Relaxed structures from a DFT study of these cases:
- the reaction Co(NMe2)* + Cl* + HNMe2(g) → Co(NMe2)2* + HCl(g) at the added Co atom (originally bonded to 4 Cl) on CoCl2(10-14) with one added CoCl2 unit
- the reaction Co(NMe2)2* → Co(NMe2)2(g) at the added Co atom (originally bonded to 4 Cl) on CoCl2(10-14) with one added CoCl2 unit
- the reaction Co* + 2 Cl* → CoCl2(g) at the added Co atom (originally bonded to 4 Cl) on CoCl2(10-14) with one added CoCl2 unit
- the reaction Co* + 2 Cl* + 2 HNMe2(g) → Co(NMe2)2(g) + 2 HCl(g) at the added Co atom (originally bonded to 4 Cl) on CoCl2(10-14) with one added CoCl2 unit
- the etch reaction CoCl2(s) + 2 HNMe2(g) → Co(NMe2)2(g) + 2 HCl(g) of bulk CoCl2 (R-3m)
- the added Co atom (originally bonded to 4 Cl) carrying 1 NMe2 (the surface has 1 Cl fewer) on CoCl2(10-14) with one added CoCl2 unit
- the added Co atom (originally bonded to 4 Cl) carrying 2 NMe2 (the surface has 2 Cl fewer) on CoCl2(10-14) with one added CoCl2 unit

They can include metastable forms and reference structures, such as a clean host or a free molecule. Learned potentials proposed many of the starting structures, and made any amorphous part.

A slab (C4Cl48Co25H12N2, net moment 75 μB), relaxed in r2SCAN+rVV10 with the first 18 atoms held:
91
Lattice="12.6963 0 0 4.9352 11.6979 0 0 0 30" pbc="T T F"
Cl 12.586 0.162 6.004
Cl 2.826 2.115 6
Cl 5.766 4.064 6.002
Cl 8.706 6.013 6.003
Cl 11.646 7.96 6.004
Cl 14.584 9.909 6.005
Cl 7.898 0.851 6.411
Cl 10.836 2.801 6.411
Cl 13.774 4.753 6.413
Cl 4.016 6.702 6.414
Cl 6.955 8.65 6.414
Cl 9.894 10.598 6.411
Co 10.335 0.365 6.519
Co 13.272 2.317 6.518
Co 3.514 4.268 6.518
Co 6.454 6.216 6.52
Co 9.395 8.165 6.52
Co 12.332 10.114 6.519
Co 7.808 0.993 8.818
Co 10.741 2.939 8.819
Co 13.671 4.916 8.814
Co 3.908 6.884 8.843
Co 6.829 8.821 8.843
Co 9.783 10.759 8.813
Cl 10.21 0.556 8.861
Cl 5.426 1.408 8.852
Cl 13.141 2.518 8.855
Cl 8.358 3.346 8.859
Cl 3.377 4.494 8.852
Cl 11.284 5.295 8.852
Cl 6.304 6.442 8.858
Cl 14.229 7.283 8.885
Cl 9.237 8.382 8.852
Cl 12.198 10.316 8.855
Cl 7.385 11.165 8.883
Cl 4.451 9.235 8.959
Cl 2.993 1.961 11.236
Cl 13.599 4.993 11.242
Cl 11.721 7.751 11.237
Cl 9.738 10.856 11.242
Cl 7.746 1.094 11.259
Co 5.378 1.504 11.289
Cl 10.671 3.035 11.26
Co 8.295 3.441 11.297
Cl 5.904 3.894 11.274
Co 11.213 5.377 11.289
Cl 8.807 5.821 11.274
Cl 3.841 6.954 11.298
Co 14.141 7.357 11.319
Cl 6.791 8.912 11.298
Co 7.349 11.277 11.316
Co 4.39 9.328 11.433
Cl 14.707 9.698 11.555
Cl 4.973 11.664 11.555
Co 2.892 2.229 13.553
Co 5.782 4.105 13.611
Co 8.662 6.015 13.612
Co 11.514 7.95 13.554
Cl 5.301 1.7 13.718
Cl 8.197 3.589 13.725
Cl 11.064 5.523 13.718
Cl 13.908 7.334 13.735
Cl 7.463 11.481 13.733
Cl 4.451 9.234 13.919
Co 0.188 0.239 14.036
Cl 13.344 2.517 13.956
Co 14.4 9.667 14.036
Cl 12.122 10.129 13.957
Cl 10.304 0.414 14.081
Cl 3.548 4.361 14.148
Cl 9.295 8.173 14.149
Cl 6.442 6.237 14.19
Co 16.204 10.658 15.622
H 15.679 7.753 16.09
N 14.679 9.612 16.087
H 6.389 10.016 16.09
N 5.063 11.657 16.087
H 11.728 1.727 16.431
H 13.475 11.308 16.432
H 14.007 7.683 16.668
C 14.921 8.29 16.662
C 6.189 10.922 16.662
H 7.102 11.53 16.668
C 12.563 1.173 16.861
H 13.437 1.835 16.868
H 12.713 9.774 16.868
C 13.662 10.323 16.862
H 15.265 8.381 17.7
H 5.97 10.641 17.7
H 12.323 0.921 17.902
H 13.987 10.446 17.903

A slab (C4Cl48Co25H12N2, net moment 74.7 μB), relaxed in r2SCAN+rVV10 with the first 18 atoms held:
91
Lattice="12.6963 0 0 4.9352 11.6979 0 0 0 30" pbc="T T F"
Cl 12.586 0.162 6.004
Cl 2.826 2.115 6
Cl 5.766 4.064 6.002
Cl 8.706 6.013 6.003
Cl 11.646 7.96 6.004
Cl 14.584 9.909 6.005
Cl 7.898 0.851 6.411
Cl 10.836 2.801 6.411
Cl 13.774 4.753 6.413
Cl 4.016 6.702 6.414
Cl 6.955 8.65 6.414
Cl 9.894 10.598 6.411
Co 10.335 0.365 6.519
Co 13.272 2.317 6.518
Co 3.514 4.268 6.518
Co 6.454 6.216 6.52
Co 9.395 8.165 6.52
Co 12.332 10.114 6.519
Co 7.793 1.008 8.82
Co 10.731 2.958 8.819
Co 13.668 4.917 8.824
Co 3.911 6.861 8.838
Co 6.843 8.813 8.823
Co 9.79 10.757 8.819
Cl 10.197 0.571 8.858
Cl 5.409 1.411 8.867
Cl 13.135 2.529 8.853
Cl 8.348 3.361 8.869
Cl 3.374 4.481 8.856
Cl 11.285 5.313 8.874
Cl 6.312 6.43 8.857
Cl 14.23 7.273 8.903
Cl 9.251 8.376 8.854
Cl 4.454 9.211 8.905
Cl 12.197 10.322 8.857
Cl 7.405 11.161 8.874
Cl 7.729 1.103 11.26
Co 5.352 1.507 11.305
Cl 2.947 1.945 11.309
Cl 10.666 3.05 11.262
Co 8.283 3.448 11.308
Cl 5.88 3.892 11.304
Cl 13.602 4.996 11.268
Co 11.218 5.394 11.314
Cl 8.813 5.835 11.31
Cl 3.853 6.946 11.297
Co 14.156 7.356 11.342
Cl 11.745 7.775 11.313
Cl 6.798 8.904 11.268
Co 4.409 9.307 11.345
Cl 9.73 10.853 11.261
Co 7.356 11.256 11.314
Cl 4.957 11.694 11.313
Cl 14.725 9.697 11.508
Co 12.602 0.198 13.642
Co 2.831 2.13 13.644
Co 5.759 4.07 13.641
Co 8.683 6.015 13.645
Co 11.601 7.952 13.643
Cl 5.267 1.645 13.723
Cl 8.186 3.583 13.727
Cl 11.1 5.517 13.746
Cl 7.287 11.412 13.745
Cl 13.987 7.375 13.773
Cl 4.453 9.476 13.776
Cl 10.286 0.494 13.995
Co 14.737 9.676 14.001
Cl 12.229 10.201 13.994
Cl 13.277 2.324 14.221
Cl 3.517 4.271 14.209
Cl 6.443 6.215 14.207
Cl 9.379 8.161 14.222
Co 13.58 11.408 15.68
N 14.652 9.807 16.026
H 12.954 8.575 16.269
H 16.439 10.905 16.265
N 7.718 1.083 16.434
H 5.896 0.054 16.5
H 9.356 2.385 16.52
H 5.763 1.809 16.691
H 7.778 3.168 16.696
H 14.485 7.803 16.714
C 13.927 8.747 16.73
H 16.567 9.196 16.718
C 15.908 10.073 16.73
C 6.377 0.93 16.939
C 8.359 2.268 16.948
H 13.763 9.023 17.779
H 15.715 10.335 17.778
H 6.359 0.831 18.036
H 8.446 2.245 18.046

A slab (C4Cl48Co25H12N2, net moment 75 μB), relaxed in r2SCAN+rVV10 with the first 18 atoms held:
91
Lattice="12.6963 0 0 4.9352 11.6979 0 0 0 30" pbc="T T F"
Cl 12.586 0.162 6.004
Cl 2.826 2.115 6
Cl 5.766 4.064 6.002
Cl 8.706 6.013 6.003
Cl 11.646 7.96 6.004
Cl 14.584 9.909 6.005
Cl 7.898 0.851 6.411
Cl 10.836 2.801 6.411
Cl 13.774 4.753 6.413
Cl 4.016 6.702 6.414
Cl 6.955 8.65 6.414
Cl 9.894 10.598 6.411
Co 10.335 0.365 6.519
Co 13.272 2.317 6.518
Co 3.514 4.268 6.518
Co 6.454 6.216 6.52
Co 9.395 8.165 6.52
Co 12.332 10.114 6.519
Co 7.807 0.995 8.818
Cl 5.425 1.408 8.849
Co 10.741 2.939 8.819
Co 13.67 4.916 8.813
Cl 11.284 5.297 8.85
Co 3.909 6.883 8.843
Co 6.827 8.824 8.841
Co 9.784 10.758 8.814
Cl 10.209 0.556 8.86
Cl 13.141 2.518 8.854
Cl 8.358 3.347 8.859
Cl 3.377 4.494 8.851
Cl 6.304 6.443 8.858
Cl 14.23 7.283 8.884
Cl 9.236 8.383 8.852
Cl 12.198 10.317 8.854
Cl 7.385 11.167 8.885
Cl 4.451 9.235 8.957
Cl 2.994 1.962 11.238
Cl 13.598 4.993 11.24
Cl 11.722 7.752 11.236
Cl 9.739 10.856 11.241
Cl 7.747 1.094 11.258
Co 5.379 1.505 11.288
Cl 10.671 3.037 11.258
Co 8.295 3.442 11.298
Cl 5.904 3.895 11.277
Co 11.211 5.379 11.286
Cl 8.805 5.822 11.276
Cl 3.839 6.95 11.295
Co 14.141 7.356 11.318
Cl 6.791 8.913 11.297
Co 7.35 11.277 11.319
Co 4.39 9.326 11.434
Cl 14.707 9.695 11.553
Cl 4.975 11.664 11.561
Co 2.896 2.233 13.555
Co 5.789 4.106 13.615
Co 8.664 6.017 13.613
Co 11.518 7.948 13.555
Cl 5.304 1.699 13.717
Cl 8.199 3.59 13.729
Cl 11.064 5.522 13.716
Cl 13.908 7.327 13.734
Cl 7.467 11.484 13.734
Cl 4.432 9.223 13.917
Co 0.194 0.252 14.039
Cl 13.348 2.528 13.959
Co 14.408 9.658 14.035
Cl 12.128 10.128 13.955
Cl 10.313 0.42 14.082
Cl 3.556 4.361 14.154
Cl 6.444 6.241 14.192
Cl 9.3 8.174 14.151
Co 16.211 10.659 15.618
H 15.7 7.753 16.085
N 14.692 9.608 16.089
H 6.392 10.004 16.082
N 5.073 11.651 16.089
H 11.745 1.723 16.444
H 13.479 11.296 16.44
H 14.027 7.674 16.659
C 14.939 8.284 16.658
C 6.197 10.91 16.658
H 7.113 11.514 16.661
C 12.581 1.167 16.868
H 13.458 1.826 16.87
H 12.721 9.756 16.861
C 13.668 10.309 16.864
H 15.28 8.372 17.698
H 5.983 10.627 17.696
H 12.347 0.913 17.91
H 13.988 10.426 17.907

A slab (C4Cl48Co25H12N2, net moment 75 μB), relaxed in r2SCAN+rVV10 with the first 18 atoms held:
91
Lattice="12.6963 0 0 4.9352 11.6979 0 0 0 30" pbc="T T F"
Cl 12.586 0.162 6.004
Cl 2.826 2.115 6
Cl 5.766 4.064 6.002
Cl 8.706 6.013 6.003
Cl 11.646 7.96 6.004
Cl 14.584 9.909 6.005
Cl 7.898 0.851 6.411
Cl 10.836 2.801 6.411
Cl 13.774 4.753 6.413
Cl 4.016 6.702 6.414
Cl 6.955 8.65 6.414
Cl 9.894 10.598 6.411
Co 10.335 0.365 6.519
Co 13.272 2.317 6.518
Co 3.514 4.268 6.518
Co 6.454 6.216 6.52
Co 9.395 8.165 6.52
Co 12.332 10.114 6.519
Co 7.806 0.987 8.822
Co 10.732 2.968 8.835
Co 13.65 4.938 8.848
Cl 6.315 6.423 8.847
Co 3.901 6.865 8.834
Co 6.849 8.81 8.8
Co 9.802 10.743 8.806
Cl 7.421 11.163 8.843
Cl 10.205 0.571 8.859
Cl 5.422 1.399 8.855
Cl 13.128 2.545 8.857
Cl 8.35 3.34 8.881
Cl 3.354 4.486 8.855
Cl 11.274 5.329 8.934
Cl 9.27 8.367 8.852
Cl 4.457 9.21 8.881
Cl 12.208 10.305 8.86
Cl 14.21 7.282 8.957
Cl 6.836 8.902 11.208
Cl 9.736 10.845 11.247
Cl 7.722 1.066 11.271
Co 5.343 1.509 11.282
Cl 2.956 1.943 11.265
Cl 10.664 3.042 11.289
Co 8.28 3.416 11.322
Cl 5.873 3.868 11.289
Cl 13.575 5.014 11.312
Cl 8.782 5.79 11.306
Cl 3.9 6.928 11.26
Co 4.457 9.286 11.327
Co 7.366 11.26 11.277
Cl 4.988 11.677 11.281
Co 11.198 5.406 11.404
Co 14.187 7.369 11.419
Cl 11.769 7.8 11.55
Cl 14.802 9.698 11.564
H 12.807 10.083 13.297
Co 12.674 0.165 13.613
Co 2.733 2.125 13.597
Co 5.607 3.982 13.626
Co 8.452 5.884 13.641
H 11.237 10.815 13.604
Cl 5.223 1.626 13.728
Cl 8.119 3.504 13.733
Cl 7.335 11.434 13.731
Cl 10.934 5.514 13.836
Cl 14.406 7.319 13.802
Co 11.022 7.853 13.789
Cl 4.706 9.393 13.758
Cl 8.781 8.127 13.983
Cl 10.44 0.309 14.138
Cl 13.203 2.341 14.12
C 12.117 10.382 14.093
Cl 3.382 4.234 14.172
Co 15.113 9.713 14.175
Cl 6.231 6.07 14.267
H 12.575 11.189 14.681
N 11.755 9.241 14.935
H 9.976 10.204 15.587
Co 13.234 8.141 15.677
H 3.435 7.66 16.039
C 10.85 9.691 16.004
N 14.786 9.294 16.099
H 10.518 8.84 16.597
H 13.68 11.035 16.558
C 15.88 8.503 16.683
H 11.369 10.393 16.668
H 4.084 9.115 16.818
C 14.467 10.414 16.986
Cl 12.469 6.727 17.125
H 15.342 11.053 17.152
H 15.581 8.111 17.662
H 14.126 10.043 17.961

A molecule (C4CoH12N2, net moment 3 μB), relaxed in r2SCAN+rVV10:
19
C4CoH12N2
Co 0 0.001 -0.001
N -0.273 -1.364 -1.141
C 0.727 -1.895 -2.037
C -1.528 -2.066 -1.274
H 0.401 -1.817 -3.085
H 0.913 -2.961 -1.837
H 1.67 -1.36 -1.934
H -1.918 -1.99 -2.301
H -2.278 -1.661 -0.596
H -1.409 -3.138 -1.053
N 0.272 1.365 1.14
C 0.061 2.756 0.814
C 0.74 1.206 2.497
H -0.29 2.87 -0.211
H 0.992 3.334 0.925
H -0.683 3.213 1.484
H 0.896 0.154 2.737
H 0.017 1.618 3.217
H 1.69 1.738 2.654
